DFT results

According to DFT (r2SCAN), Cu substituting for Al at the Σ5 (310)[001] symmetric tilt grain boundary in L12 Al3Sc (most stable site, one solute atom per 1.06 nm²) has a shortest Cu-Al distance from the solute of 2.56 Å, a shortest Cu-Sc distance from the solute of 3.08 Å and a Voronoi volume of the Cu solute of 15.8 Å³.